According to harmonic transition-state theory on RPBE//rev-vdW-DF2, the reaction Mo(PhEt)2* + O* → Mo(PhEt)* + cyclo[C(CH2CH3)CHCH(O)CHCHCH]* on Mo(111) (PhEt: ethylbenzene) (remark: an adsorbate's ring lies on the surface, and has nearly left its metal; the barrier may be far too high, as the path may not begin at the reactant's lowest pose; only an estimate, as no saddle converged) has a log₁₀(k_1/s⁻¹), forward step, per site with θ = 1 for each adsorbed reactant, T = 200 °C of 7.6, a log₁₀(k_1/s⁻¹), forward step, per site with θ = 1 for each adsorbed reactant, T = 300 °C of 8.4 and a log₁₀(k_1/s⁻¹), forward step, per site with θ = 1 for each adsorbed reactant, T = 400 °C of 9.0. According to harmonic transition-state theory on RPBE//rev-vdW-DF2, the reaction Ru(dmbd)(CO)3* → Ru(CH3C(CH2)C(CH2)CH2)(CO)3* + H* on Ru(10-15) precovered with 1.2 dmbd per nm² (1.69 nm² cell, dmbd: 2,3-dimethylbutadiene) (remark: an adsorbed state may be short-lived; may be too fast, as any rise to the separated fragments isn't counted) has a log10(k_f/s⁻¹) at 200 °C of 0.0, a log10(k_f/s⁻¹) at 300 °C of 1.9 and a log10(k_f/s⁻¹) at 400 °C of 3.3. At the harmonic transition-state theory on rev-vdW-DF2 level, the reaction Rh(CH2CHCHCH2)(Cp)* → Rh(CH2CHCHCH)(Cp)* + H* on Rh(100) (remark: this method missed its lab check on barriers; an adsorbate's ring lies on the surface, and has nearly left its metal; it probably has a faster way to split) shows a log10(k_f/s⁻¹) at 200 °C of 6.1, a log10(k_f/s⁻¹) at 300 °C of 7.3, a log10(k_f/s⁻¹) at 400 °C of 8.2 and a log10(k_rev/s⁻¹) at 300 °C, per site at unit coverages of 3.6. At the harmonic transition-state theory on RPBE//rev-vdW-DF2 level, the loss of one H atom from adsorbed CCHCHCHCHC to the Ir(111) surface, leaving CCHCHCHCC* and H*, at a nitrogen precoverage of 3.9 atoms per nm² (1.03 nm² surface supercell) (remark: the layer rearranges into a higher form than its reference, and a lower one may exist) shows a log10(k_f/s⁻¹) at 200 °C of 1.6, a log10(k_f/s⁻¹) at 300 °C of 3.8 and a log10(k_f/s⁻¹) at 400 °C of 5.4.